## Ti2Mo6Al (C2/m), (110) surface, 8.3 Å film
DFT (LDA) results
remark: doubtful: it includes the strain energy of another functional's geometry
surface energy per unit area: 3.06 J/m^2

## MoTa5 (P4/mmm, #123), (110) facet, 9.2 Å thick layer
HISS results
remark: doubtful: it includes the strain energy of another functional's geometry
surface energy per unit area: 2.82 J/m^2

## LaSeSrTe (R3m, #160), (11-20) facet, 6.6 Å thick layer
DFT-PBEsol results
surface energy per unit area: 0.80 J/m^2

## RbCaBrI2 (P21/m), (010) surface, 9.2 Å film
DFT-PBEsol results
surface energy per unit area: 0.17 J/m^2

## Y3RhGa3Sn2 (P-62m), (10-10) surface, 12.4 Å film
DFT (LDA) results
remark: doubtful: it includes the strain energy of another functional's geometry
surface energy per unit area: 1.12 J/m^2

## AlO2Rb (I-42d, #122), (110) facet, 15.8 Å thick layer
rMS-RPBEl results
remark: doubtful: it includes the strain energy of another functional's geometry
surface energy per unit area: 0.99 J/m^2

## Cu3Zr (P63/mmc, #194), (0001) facet, 4.2 Å thick layer
DFT (r2SCAN) results
surface energy per unit area: 1.81 J/m^2

## HfRu2Si2 (I4/mmm), (100) surface, 6.1 Å film
PET-OMAD-S (machine-learned potential) results
surface energy per unit area: 2.54 J/m^2

## As4BeSn2Zn (I-4, #82), (100) facet, 11.4 Å thick layer
PET-MAD-S 1.6 (machine-learned potential) results
surface energy per unit area: 0.88 J/m^2

## GaMg2MnN4 (Pmn21, #31), (010) facet, 11.4 Å thick layer
SCAN results
remark: doubtful: it includes the strain energy of another functional's geometry
surface energy per unit area: 1.42 J/m^2

## MoNb2W2 (Fmm2, #42), (110) facet, 5.2 Å thick layer
HISS results
remark: doubtful: it includes the strain energy of another functional's geometry
surface energy per unit area: 3.46 J/m^2

## CoPd (P-6m2), (11-20) surface, 6.6 Å film
HSE12s results
remark: doubtful: it includes the strain energy of another functional's geometry
surface energy per unit area: 1.13 J/m^2

## MgPt8 (I4/mmm, #139), (110) facet, 11.7 Å thick layer
DFT-PBEsol results
surface energy per unit area: 2.17 J/m^2

## Hf4MoGe3 (I4/mcm), (101) surface, 9.3 Å film
hybrid DFT (HSE06) results
remark: doubtful: it includes the strain energy of another functional's geometry
surface energy per unit area: 1.94 J/m^2

## Pt4Ru5 (I4/mmm, #139), (001) facet, 5.7 Å thick layer
r²SCAN+SOC results
remark: doubtful: it includes the strain energy of another functional's geometry
surface energy per unit area: 2.83 J/m^2

## HfTa5Mo4 (P4/mmm), (101) surface, 6.3 Å film
MACE-MPA-0 (machine-learned potential) results
surface energy per unit area: 2.86 J/m^2